DFT results

* monoclinic hafnia, tungsten at the hafnium position paired with the oxygen self-interstitial, charge -1, spin 1/2, about C1 symmetry, nucleus: O with 1 W at 2.01 Å, 2 Hf at 2.14 to 2.22 Å and 1 O at 2.26 Å, part of the defect, 2.01 Å from the atom with the most spin: r2SCAN on HSE06 geometries (remark: in a test radical the isotropic part was over 25% off the all-electron value) a_iso(¹⁷O) -6.25 MHz, A_dip(¹⁷O) (A∥ = A_iso + 2A_dip) -6.38 MHz
* α-Al2O3 (R-3c), Tc on Al's site, charge +2, spin 1, about C1 symmetry, nucleus: O with 3 Al at 1.88 to 2.04 Å and 1 Tc at 1.93 Å, 1.93 Å from the atom with the most spin: DD-PBE0 on HSE06 geometries a_iso(¹⁷O) -4.35 MHz, A_dip(¹⁷O) (A∥ = A_iso + 2A_dip) 5.39 MHz, ¹⁷O C_Q -3.12 MHz, Voronoi atomic spin population ρ 0.121 electrons
* monoclinic zirconium dioxide (P21/c, No. 14), aluminum at the zirconium position paired with lanthanum at the zirconium position, charge -1, spin 1/2, about C1 symmetry, nucleus: O with 1 Al at 1.88 Å, 1 O at 2.12 Å, 1 Zr at 2.15 Å and 1 La at 2.50 Å, with the most spin: PBEsol on HSE06 geometries (remark: this charge is never the stable one) a_iso(¹⁷O) -45.8 MHz, A_dip(¹⁷O) (A∥ = A_iso + 2A_dip) -69.9 MHz, ¹⁷O C_Q -6.47 MHz, Voronoi atomic spin population ρ 0.450 electrons
* HZO (Pc, No. 7), carbon at the oxygen position paired with strontium at the hafnium position, polar orthorhombic phase, Hf and Zr in alternate (001) planes, charge +1, spin 1/2, on the O site with 2 Hf and 2 Zr at a mean 2.19 Å, about C1 symmetry, nucleus: O with 1 Hf at 2.06 Å, 2 Zr at 2.11 to 2.26 Å and 1 Sr at 2.45 Å, 2.78 Å from the atom with the most spin: r2SCAN on HSE06 geometries (remark: this charge is never the stable one; in a test radical the isotropic part was over 25% off the all-electron value) a_iso(¹⁷O) -18.2 MHz, A_dip(¹⁷O) (A∥ = A_iso + 2A_dip) -5.51 MHz